Simulation summary

- bare (0001) surface of β-Si3N4 in a reconstructed form, one impact of a neutral 50 eV Ar atom, incident along the normal, aimed at a point 0.1 Å from the middle of the widest gap between the top atoms, trajectory axis 0.24 Å from N sitting 1.7 Å below the top and 1.54 Å from Si sitting 1.9 Å below the top, slab temperature 0 K: r2SCAN molecular dynamics (remark: not checked against measurements; the slab is thin for this impact; one trajectory, not a mean) final kinetic energy of the scattered Ar atom 4.34 eV, retained energy fraction of reflected Ar 8.7 %, angle of reflection θr of Ar relative to the normal 14 deg, scattering angle θ of reflected argon (from the direction of incidence) 166 deg
- hydroxylated monoclinic HfO2(-111), with 2.3 terminal OH and 2.3 bridging OH per nm², after 4.6 exchanges per nm² of OH for F, one impact of a neutral 25 eV Ar atom, incident along the normal, aimed at a point 0.1 Å from the highest Hf atom, on a line that passes 1.88 Å from F 0.6 Å above the top and 0.10 Å from Hf 0.4 Å below the top, slab at 0 K: r2SCAN molecular dynamics (remark: not checked against measurements; the total energy wasn't well conserved; one trajectory, not a mean) final kinetic energy of the scattered Ar atom 11.03 eV, retained energy fraction of reflected Ar 44.1 %
- pristine Ru(0001), one impact of a neutral 15 eV Ar atom, perpendicular impact, aimed 0.77 Å laterally from a surface Ru atom at the very top and 1.30 Å from a deeper Ru atom 2.0 Å beneath the top, 0 K slab: r2SCAN molecular dynamics (remark: one trajectory, not a mean) final kinetic energy of the scattered Ar atom 7.07 eV, retained energy fraction of reflected Ar 47.1 %, angle of reflection θr of Ar relative to the normal 38 deg, scattering angle θ of reflected argon (from the direction of incidence) 142 deg